r2SCAN predicts that La2MgPd3Si4 in P-4m2 has a Si 3p electron count per atom (filled states) of 3.0 and a Si 3p-band center vs. EF (occupied states) of -2.91 eV.

r2SCAN gives Ru3BaGe6 in Cmcm, #63 an imaginary part of the interband dielectric function at 3 eV of 16 and an imaginary part of the interband dielectric function at 5 eV of 11.

r2SCAN predicts that IrRhTi in P6_3/mmc, #194 has a compression modulus of 261 GPa.

r2SCAN with spin–orbit coupling predicts that NaK2I3 in Immm, #71 has a valence-band spin-splitting energy of 0.00 meV, a spin-splitting parameter α of the valence band of 0.00 eV Å, a CB spin splitting of 0.00 meV and a spin-splitting coefficient α for conduction electrons of 0.00 eV Å.

r2SCAN gives GaRu3Ti2 in P4/mmm, #123 an average volume per atom of 14.1 Å³/atom.

r2SCAN+rVV10 predicts that CeSrNa2Te4 in P2/m, #10 has a mean Bader charge on sodium atoms of 0.85 e, a mean Bader charge on strontium atoms of 1.46 e, a mean Bader charge on cerium atoms of 1.72 e and a mean Bader charge on tellurium atoms of -1.22 e.

HSE06 predicts that NiMnP2O8 in R3, #146 has a largest absolute integrated magnetization in any Mn atomic sphere of 2.58 Bohr magnetons and a largest absolute integrated magnetization in any Ni atomic sphere of 1.77 Bohr magnetons.

r2SCAN predicts that Ga2IrBa in Cmcm, #63 has a NN Ir–Ga separation of 2.56 Å and a NN Ba–Ir separation of 3.20 Å.